Simulation summary

We ran LAK on r2SCAN geometries on a Ga atom (bonded to 4 O; 3.48 Å from the defect) at an O vacancy (charge 0; the missing O was bonded to 3 In and 1 Ga; nearest metals In at 1.7 Å, In at 2.2 Å, Ga at 2.2 Å, In at 2.3 Å and Ga at 3.5 Å) in amorphous InGaZnO<sub>4</sub> (remark: such values missed their lab check; a learned potential made the glass; it may ionize in a larger cell) and found that its nuclear quadrupole coupling constant C_Q of ⁷¹Ga is 23.5 MHz.
We ran HSE06 on r2SCAN geometries on a Ga atom (bonded to 4 O; 3.75 Å from the defect) at interstitial H (charge -1; as H on metal; nearest metals Ga at 1.6 Å, Ga at 2.5 Å, Zn at 2.8 Å, Zn at 2.9 Å and Zn at 3.4 Å) in amorphous In-Ga-Zn oxide (In:Ga:Zn = 1:3:2) (remark: such values missed their lab check; a learned potential made the glass; usually not the lowest form at this charge; includes a lasting rearrangement of the glass) and found that its nuclear quadrupole coupling constant C_Q of ⁷¹Ga is -20.2 MHz.
When a Ga atom (bonded to 4 O; 3.00 Å from the defect) at interstitial H (charge -1; as H on metal; nearest metals In at 1.7 Å, Zn at 2.3 Å, Ga at 3.0 Å, In at 3.4 Å and In at 3.4 Å) in non-crystalline In–Ga–Zn oxide with [In]:[Ga]:[Zn] = 2:1:1 is calculated with HSE06 on r2SCAN geometries (remark: such values missed their lab check; a learned potential made the glass; usually not the lowest form at this charge), the nuclear quadrupole coupling constant C_Q of ⁷¹Ga is 13.7 MHz.
We ran DFT-r2SCAN on a Ga atom (bonded to 4 O at 1.82 to 1.89 Å) in non-crystalline In–Ga–Zn oxide with [In]:[Ga]:[Zn] = 10:1:1 (pristine structure from quench run 1) (remark: such values missed their lab check; a learned potential made the glass) and found that its nuclear quadrupole coupling constant C_Q of ⁷¹Ga is -20.7 MHz and its quadrupole asymmetry parameter η is 0.15.
We ran HSE06 on r2SCAN geometries on a Ga atom (bonded to 4 O; 3.23 Å from the defect) at an O vacancy holding one H (charge -1; as H on metal; the missing O was bonded to 2 In and 1 Ga; nearest metals In at 1.4 Å, In at 1.9 Å, Ga at 2.2 Å, In at 3.4 Å and In at 3.4 Å) in amorphous indium gallium oxide with an atomic In:Ga ratio of 2:1 (remark: such values missed their lab check; a learned potential made the glass; metals trap two of the electrons, and in HSE06 such forms are almost never as stable as charge +1) and found that its nuclear quadrupole coupling constant C_Q of ⁷¹Ga is 22.9 MHz.
We ran HSE06 on r2SCAN geometries on a Ga atom (bonded to 4 O; 2.53 Å from the defect) at an O vacancy holding one H (charge -1; as H on metal; the missing O was bonded to 3 In; nearest metals In at 1.5 Å, In at 2.2 Å, Ga at 2.5 Å, In at 2.7 Å and In at 3.5 Å) in amorphous In-Ga-Zn oxide (In:Ga:Zn = 3:1:2) (remark: such values missed their lab check; a learned potential made the glass; it may ionize in a larger cell; metals trap two of the electrons, and in HSE06 such forms are almost never as stable as charge +1; includes a lasting rearrangement of the glass) and found that its nuclear quadrupole coupling constant C_Q of ⁷¹Ga is 29.1 MHz.
When a Ga atom (bonded to 4 O; 2.70 Å from the defect) at interstitial H (charge -1; as a hydroxyl; nearest metals Ga at 2.4 Å, Zn at 2.4 Å, Ga at 2.7 Å, Ga at 2.9 Å and Ga at 2.9 Å) in amorphous gallium zinc oxide with an atomic Ga:Zn ratio of 2:1 is calculated with HSE06 on r2SCAN geometries (remark: such values missed their lab check; a learned potential made the glass; metals trap two of the electrons, and in HSE06 such forms are almost never as stable as charge +1; includes a lasting rearrangement of the glass), the nuclear quadrupole coupling constant C_Q of ⁷¹Ga is -22.2 MHz.
We ran HSE06 on r2SCAN geometries on a Ga atom (bonded to 4 O; 3.43 Å from the defect) at interstitial H (charge +1; as a hydroxyl; nearest metals Ga at 2.5 Å, Ga at 2.6 Å, Ga at 2.9 Å, Ga at 3.0 Å and Ga at 3.3 Å) in amorphous Ga<sub>2</sub>O<sub>3</sub> (remark: such values missed their lab check; a learned potential made the glass) and found that its nuclear quadrupole coupling constant C_Q of ⁷¹Ga is -13.0 MHz.
When a Ga atom (bonded to 4 O at 1.86 to 1.90 Å) (the lower in coupling of 2 such) in non-crystalline In–Ga–Zn oxide with [In]:[Ga]:[Zn] = 1:4:1 (pristine structure from quench run 1) is calculated with LAK on r2SCAN geometries (remark: such values missed their lab check; a learned potential made the glass), the nuclear quadrupole coupling constant C_Q of ⁷¹Ga is -9.3 MHz.
We ran DFT-r2SCAN on a Ga atom (bonded to 4 O; 2.91 Å from the defect) at interstitial H (charge -1; as a hydroxyl; nearest metals Zn at 2.4 Å, Ga at 2.4 Å, Zn at 2.6 Å, Ga at 2.9 Å and Zn at 3.2 Å) in non-crystalline In–Ga–Zn oxide with [In]:[Ga]:[Zn] = 1:3:6 (remark: such values missed their lab check; a learned potential made the glass; it may ionize in a larger cell; metals trap two of the electrons, and in HSE06 such forms are almost never as stable as charge +1) and found that its nuclear quadrupole coupling constant C_Q of ⁷¹Ga is 10.9 MHz and its quadrupole asymmetry parameter η is 0.43.
We ran HSE06 on r2SCAN geometries on a Ga atom (bonded to 4 O; 3.49 Å from the defect) at interstitial H (charge +1; as a hydroxyl; nearest metals Ga at 2.4 Å, Ga at 2.5 Å, In at 2.6 Å, In at 2.9 Å and In at 3.1 Å) in amorphous indium gallium oxide with an atomic In:Ga ratio of 1:2 (remark: such values missed their lab check; a learned potential made the glass) and found that its nuclear quadrupole coupling constant C_Q of ⁷¹Ga is 14.5 MHz.
When a Ga atom (bonded to 4 O at 1.82 to 1.89 Å) in amorphous indium gallium oxide with an atomic In:Ga ratio of 3:1 (pristine structure from quench run 3) is calculated with HSE06 on r2SCAN geometries (remark: such values missed their lab check; a learned potential made the glass), the nuclear quadrupole coupling constant C_Q of ⁷¹Ga is 21.9 MHz.
We ran LAK on r2SCAN geometries on a Ga atom (bonded to 4 O; 2.69 Å from the defect) at an O vacancy holding two H (charge +2; as one H on metal and a hydroxyl; the missing O was bonded to 2 In and 2 Zn; nearest metals In at 2.0 Å, Zn at 2.2 Å, In at 2.4 Å, Zn at 2.7 Å and Zn at 3.1 Å) in non-crystalline In–Ga–Zn oxide with [In]:[Ga]:[Zn] = 3:1:1 (remark: such values missed their lab check; a learned potential made the glass) and found that its nuclear quadrupole coupling constant C_Q of ⁷¹Ga is 18.1 MHz.
When a Ga atom (neighbours O at 1.83, 1.86 and 1.89 Å; H at 1.58 Å; nearest metal Zn at 2.98 Å; 1.58 Å from the defect) at an O vacancy holding one H (charge -1; as H on metal; the missing O was bonded to 2 Ga and 1 Zn; nearest metals Ga at 1.9 Å, Zn at 1.9 Å, Ga at 2.4 Å, Zn at 3.2 Å and Ga at 3.3 Å) in amorphous gallium zinc oxide with an atomic Ga:Zn ratio of 1:1 is calculated with LAK on r2SCAN geometries (remark: such values missed their lab check; a learned potential made the glass; metals trap two of the electrons, and in HSE06 such forms are almost never as stable as charge +1), the nuclear quadrupole coupling constant C_Q of ⁷¹Ga is -20.0 MHz and the quadrupole asymmetry parameter η is 0.47.
When a Ga atom (bonded to 5 O; 3.61 Å from the defect) at an O vacancy (charge 0; the missing O was bonded to 1 In, 1 Ga and 1 Zn; nearest metals Ga at 1.6 Å, Zn at 1.6 Å, In at 2.0 Å, In at 3.5 Å and Ga at 3.6 Å) in amorphous In-Ga-Zn oxide (In:Ga:Zn = 2:1:2) is calculated with HSE06 on r2SCAN geometries (remark: such values missed their lab check; a learned potential made the glass), the nuclear quadrupole coupling constant C_Q of ⁷¹Ga is 13.2 MHz.